Cs2Na3Br5 [C2/m, #12] by r2SCAN → mean distance from the Cs site to its 7 nearest neighbours 3.639 Å